{"formula": "α-PbO2-type (TiO2)_16 cell with P occupying 3 and Li occupying 1 of the Ti positions", "case": "lowest arrangement found, stress-free, space group P1", "xc": "r²SCAN+rVV10", "remark": "not checked against measurements; the α-PbO2-type cell is partly reconstructed; the α-PbO2-type cell's phonons weren't tested", "average Ti–ligand bond length [Å]": 1.918, "effective coordination number (ECN) of titanium": 5, "average P–ligand bond length [Å]": 1.542, "effective coordination number (ECN) of phosphorus": 4, "average Li–ligand bond length [Å]": 2.076, "effective coordination number (ECN) of lithium": 4.8}
{"formula": "anatase TiO2 with 4 Ti replaced by V and 1 Ti vacancy per 16 f.u.", "case": "lowest arrangement found, stress-free, space group C2", "xc": "r²SCAN+rVV10", "remark": "not checked against measurements", "average Ti–ligand bond length [Å]": 1.942, "shortest nearest-neighbour bond length at Ti sites [Å]": 1.867, "effective coordination number (ECN) of titanium": 5.9, "maximum titanium offset with respect to its site in the ideal structure [Å]": 0.11, "average V–ligand bond length [Å]": 1.772, "shortest nearest-neighbour bond length at V sites [Å]": 1.611}